compound, space group, case, method, remark, result
Hg₄ZnS₄Se, No. 1, -, HSE, -, calculated E_gap 0.72 eV
CsCoCl₃ (cesium cobalt trichloride), No. 194, biaxially strained by +1.5% in the (0001) plane, MACE-MPA-0 (machine-learned potential), -, strain energy 1.092 meV/atom; ⟨σ_∥⟩ (tension positive) 0.392 GPa
VLaS₄, No. 88, -, AM05, -, formation energy from the elements -1.28 eV/atom
Au₃NiMn₂, No. 65, -, PET-OMat-S (machine-learned potential), -, formation energy from the elements -0.06 eV/atom
3R-AgScO₂, -, -, RPA@r2SCAN, -, formation energy from the elements -2.49 eV/atom
Ge₃Sn₈C, No. 156, biaxially strained by -1.5% in the (0001) plane, r²SCAN, -, lattice parameter a 4.257 Å; length of lattice vector c 21.55 Å; mass density 5.790 g/cm^3; mean nearest-neighbour distance 2.542 Å; min. Sn–1NN distance 2.522 Å; largest Sn–ligand distance in the first coordination shell 2.833 Å
Ta11Mo, Cmmm, -, MACE-MPA-0 (machine-learned potential), -, shear modulus (VRH average) 41.93 GPa; VRH Young's modulus 118.1 GPa; ν_H 0.408; longitudinal sound speed in the polycrystalline material 4.102 km/s; isotropic aggregate V_S 1.617 km/s; Debye temperature (elastic) 208.2 K
Pt₄WMo, No. 12, -, WC, -, electronic DOS in a window of about ±0.2 eV centered on the Fermi energy 0.583 states/eV per atom
Sn₆AuPd, No. 148, -, GGA-PBEsol, -, minimum optical phonon frequency ω_min at the Γ point (imaginary modes negative) 34.12 1/cm
Bi5SnS5, C2/m, -, GGA-PBEsol, -, volume per atom 27.2 Å3/atom
C₃₄H₁₆, No. 14, -, RS-DDH, -, "calculated direct gap E_g,dir 2.753 eV"
Ti₃CrP₄, No. 10, -, PET-OMat-S (machine-learned potential), not the ground state, volume per atom 15.3 Å3/atom
Mg2Cd3Se5, I-4m2, -, CHGNet 0.3.0 (machine-learned potential), -, B_0 48 GPa
Mn6CN2, P-31m, at 15 GPa, GGA-PBEsol, -, (V − V_0)/V_0 -5.384 %
Au₂Ag₂Pt, No. 8, -, LDA, doubtful: it includes the strain energy of another functional's geometry, formation energy from the elements 0.01 eV/atom
CoCr₈, No. 139, biaxially strained by +4.5% in the (001) plane, r²SCAN, doubtful, lattice parameter a 8.848 Å; length of lattice vector c 2.780 Å; mass density 7.246 g/cm^3; mean nearest-neighbour distance 2.492 Å; min. Cr–1NN distance 2.491 Å; largest Cr–ligand distance in the first coordination shell 2.536 Å